According to r2SCAN+rVV10, trigonal bismuth(III) selenide (P-3m1) has an E(VB) − E(VB−1) of 0.97 eV.

According to r2SCAN meta-GGA, orthorhombic ordered Mg0.5Zn0.5O (Pmc21) has an E(VB) − E(VB−1) of 0.01 eV.

According to r2SCAN meta-GGA, hexagonal RbGa3Se2O6F6 (P63mc) has an E(VB) − E(VB−1) of 0.00 eV.

At the r2SCAN+rVV10 level, monoclinic C3H12Ga2N2Se7 (P21) shows an E(VB) − E(VB−1) of 0.01 eV.